First-principles data

When F on O's site next to Zn on In's site in bixbyite In2O3 in Ia-3 (charge +1, spin 1/2, on the In site with 6 O at a mean 2.19 Å, about C1 symmetry, nucleus: In with 6 O at 2.12 to 2.39 Å, 4.78 Å from the atom with the most spin) is calculated with DD-PBE0 on HSE06 geometries (remark: the isotropic part lacks core polarization), the ¹¹⁵In isotropic hyperfine constant is -160 MHz and the ¹¹⁵In anisotropic HF coupling A_aniso (A∥ = A_iso + 2A_aniso) is 1.99 MHz.
When an In atom (with a share of the trapped electrons; neighbours O at 2.06, 2.20, 2.25 and 2.38 Å; nearest metal In at 2.92 Å; 1.62 Å from the defect) at an O vacancy with one H 4.1 Å away (charge -1; as H on metal; the missing O was bonded to 3 In and 1 Ga; the metals nearest to the vacant site are In at 1.6 Å, In at 1.7 Å, In at 2.5 Å, In at 3.3 Å and In at 3.4 Å) in amorphous In-Ga-Zn-O (In:Ga:Zn = 4:1:1) is calculated with r2SCAN (remark: such values missed their lab check, which had only other elements; a learned potential made the glass; it may ionize in a larger cell; metals trap two of the electrons, and in HSE06 such forms are almost never as stable as charge +1), the ¹¹⁵In NQCC (C_Q) is -265 MHz and the asymmetry parameter η of the electric field gradient tensor is 0.35.
We ran HSE06 on r2SCAN+rVV10 geometries on polar orthorhombic (Pca21) ZrO2 with Ce on 12.5% of the cation sites ((001) film at 0% biaxial strain, one quasi-random Zr28Ce4O64 cell, uniform polarization reversal with oxygen crossing the cation planes, through Pbcm) (remark: not checked against measurements) and found that its ferroelectric switching barrier is 166.0 meV per formula unit.
We ran HSE06 on r2SCAN+rVV10 geometries on polar orthorhombic (Pca21) ZrO2 with N on 3.12% of the anion sites and H on 3.12% of the anion sites (stress-free, Zr32O60N2H2 cell, uniform polarization reversal with the polar and spacer layers swapping roles) (remark: not checked against measurements) and found that its ferroelectric switching barrier is 50.9 meV per formula unit.
When Al(Me-amd)(CH3) adsorbed on Al/Cu-terminated θ-CuAl2(101) (Me-amd: N,N'-dimethylacetamidinate) is calculated with r2SCAN+rVV10//rev-vdW-DF2 (remark: the same calculation in rev-vdW-DF2 missed its lab check), the formation energy w.r.t. Al(s) + CH4(g) + NH3(g) + H2(g) is 3.12 eV.
When a C atom (in C4H10AlO4; bonded to 3 H and C; one of 2 alike) of the adsorbed product of the step O-AlMe(OiPr)* + O3 → O-Al(OiPr)(OOOMe)* (earlier: AlMe2(OiPr) monomer binds at O-H and loses Me as CH4) on hydroxylated α-Al2O3(0001) (15.3 bridging OH/nm²) (at a coverage of 0.73/nm²) is calculated with PBEsol ΔSCF on r2SCAN+rVV10 geometries (remark: its lab check passed, but had no case like this; the product may have lower forms), the binding energy Eb of the carbon 1s level with respect to the vacuum level of the surface without adsorbates (calibrated to one measured line) is 289.01 eV.
When an O atom (bonded to 2 In, 1 Ga and 1 Zn; 2.76 Å from the defect) at an O vacancy holding one H (charge -1; as H on metal; the missing O was bonded to 1 In, 1 Ga and 1 Zn; nearest metals In at 1.9 Å, Ga at 2.0 Å, Zn at 2.4 Å, In at 2.5 Å and Ga at 3.0 Å) in amorphous In-Ga-Zn-O (In:Ga:Zn = 3:2:1) is calculated with r2SCAN (remark: not checked against measurements; a learned potential made the glass; it may ionize in a larger cell; metals trap two of the electrons, and in HSE06 such forms are almost never as stable as charge +1; includes a lasting rearrangement of the glass; without the cell's charged background, about 0.2 eV higher per unit of positive charge; with the core hole its sign may differ), the initial-state O 1s core-level binding energy shift relative to the O average in the defect-free film is 0.31 eV and the initial-state O 1s core-level shift (CLS) from the same atom's binding energy in the pristine structure is 0.29 eV.
When an ordered monolayer of the carboxylic acid C12H25NO2 (R-COOH → RCOO* + ½ H2, R = 11-aminoundecyl) on bare Co(0001) (5.44 molecules per nm², 2 per cell) is calculated with rev-vdW-DF2 (remark: this kind of calculation missed its lab check), the monolayer thickness d between the uppermost atoms of the uncoated substrate and of the molecules, neglecting H is 16.5 Å.